Task: estimate the r2SCAN+rVV10 result for Ca1 Cl6 K1 Rb3 (R3̄c).
Answer: EFG V_zz (Cl) 1.51 ×10²¹ V/m², quadrupole asymmetry parameter for chlorine 0.56, abs(C_Q) for Cl 2.98 MHz and position of the highest-frequency peak in the chlorine NQR spectrum 1.56 MHz

Q: What does r2SCAN+rVV10 give for Ba3 P4 Sn2 (C2/c)?
A: The calculated band gap is 0.15 eV.

Task: estimate the r²SCAN result for Ag1 Mn1 Zn4 (P4/mmm).
Answer: dip position in the reflection spectrum 560 nm and reflectance at the dip 60 %

Q: What does r²SCAN give for Au1 Ir5 Zn6 (Immm)?
A: The interband ε_2 at 0.5 eV is 87, the interband ε_2 at 0.75 eV is 32, the interband ε_2 at 1 eV is 20, the interband ε_2 at 1.25 eV is 16, the interband ε_2 at 1.5 eV is 14 and the interband ε_2 at 2 eV is 18.

Task: estimate the r2SCAN+U result for Cu1 Ir1 Ni2 O6 (R3).
Answer: C15 -15.1 GPa

Task: estimate the r2SCAN+rVV10 shifted to the HSE06 gap result for I1 Si1 Te1 (C2/m).
Answer: RI (long-wavelength limit) 2.57, ε_inf 6.60, real part of the complex refractive index at 589 nm 2.87, Δn (long-wavelength limit) 0.354, optical birefringence at 589 nm 0.480 and direct absorption edge (α = 1 μm⁻¹) 1.96 eV

Q: What does r²SCAN give for Sc2MgBi (P4/mmm)?
A: The density of electronic states at ε_F is 0.14 per eV per atom.

Task: estimate the r²SCAN result for Ti3RhAl2C (Fd-3m).
Answer: EFG V_zz (Al) 0.37 ×10²¹ V/m², quadrupole asymmetry parameter for aluminum 0.00, abs(C_Q) for Al 1.32 MHz, position of the highest-frequency peak in the aluminum NQR spectrum 0.396 MHz, EFG V_zz (C) -0.32 ×10²¹ V/m² and quadrupole asymmetry parameter for carbon 0.00